crystal & case & theory & remark & vacuum level shift relative to the unmodified surface, referenced to the electrostatic potential deep in the slab [eV] \\
\hline
Cl/β-Si$_3$N$_4$(0001) (reconstructed, no other adsorbates, Cl coverage 2.7 nm⁻²) & 1.50 nm^2 surface supercell & rev-vdW-DF2//r2SCAN+rVV10 & a rebuilt layer, which a real surface needn't reach & 0.21 \\
Ge(100)-(2×1), with one H on each dimer atom, after adsorbing 2.3 HF per nm² & 1.28 nm² cell & RPBE//r2SCAN+rVV10 & a rebuilt layer, which a real surface needn't reach; r2SCAN+rVV10 missed its lab check on level shifts & 0.44 \\
a rearranged form of hydroxylated tetragonal SrTiO3(001), SrO-ended, with OH that bridge two Sr and lattice OH, after replacing 1.7 OH per nm² by Cl & 1.21 nm² cell & rev-vdW-DF2//r2SCAN+rVV10 & - & 1.36 \\
initially bare GaN(10-10), after adsorbing 2.0 HBr per nm² & 0.99 nm² cell & r2SCAN+rVV10 & - & 0.75 \\